Calculated properties

RPBE run on Ba2 Cu1 Zn1 [#38], (001) surface finished: adsorption energy of N by RPBE = -0.13 eV
r²SCAN+rVV10 run on O48 Rh1 Ru11 [#5] finished: volume = 14.3 Å³ per atom
RPBE run on thallium iridate [#227], (211) surface finished: adsorption energy of Cl by RPBE = -0.20 eV
r2SCAN meta-GGA run on Se8 Zr5 [#8] finished: volume = 24.3 Å³ per atom
r2SCAN meta-GGA run on Sn4 Ti7 [#194] finished: energy of formation = -0.38 eV per atom
r2SCAN meta-GGA run on Ti4SnSb [P-6m2] finished: net moment = 0.18 μB per atom
the study of doping limits (r²SCAN, against HSE06's band edges) run on Ba2 O3 Zn1 [#15] finished: p-type doping limit above the valence-band top = 0.47 eV
r2SCAN meta-GGA run on Nb13 Ti3 [#38] finished: energy of formation = 0.02 eV per atom
r2SCAN meta-GGA run on As2 Cu3 K3 [#166], (0001) surface finished: surface energy = 0.28 J/m²
HSE06 hybrid DFT run on cubic lanthanum(III) oxide [#206] finished: theoretical least direct gap = 5.12 eV, theoretical band gap with spin-orbit coupling = 4.93 eV, density = 5.93 g/cm³, energy above competing phases = -484 meV/atom [lab value: density = 5.898 g/cm³ (cubic); La2O3 (C-form, Ia-3): optical gap = 5.6 eV (film, onset of strong absorption, UV absorption edge)]
r²SCAN with spin-orbit coupling run on Al8 As1 In24 P31 [#160] finished: linear coefficient of the conduction edge's spin splitting in r2SCAN = 0.00 eV Å, share of Rashba's pattern in the conduction edge's spins in r2SCAN = 0.00 %, valley splitting of the valence edge in r2SCAN = 0.000 meV
r2SCAN meta-GGA run on K2WO4 [I4/mmm] finished: density = 5.24 g/cm³, energy above competing phases = 97 meV/atom, cohesive energy = 5.28 eV/atom [lab value: K2WO4 (monoclinic, C2/m): density = 4.208 g/cm³]
r2SCAN meta-GGA run on Mn1 Ta8 [#139], (101) surface finished: surface energy = 2.67 J/m²
GW (G0W0@HSE06) run on Ag24 F8 O1 S7 [#146], start: HSE06 finished: theoretical band gap = 1.39 eV
r2SCAN meta-GGA run on Co8 Ga1 Hf3 [#160], (0001) surface (remark: on the Ga side of (0001), with the saddle 0.12 eV below the gas) finished: barrier to splitting gaseous H2O in r2SCAN = 0.00 eV
r²SCAN+rVV10 run on Ba3 Bi2 O1 [#55] finished: density = 6.69 g/cm³, energy above competing phases = 28 meV/atom, cohesive energy = 4.12 eV/atom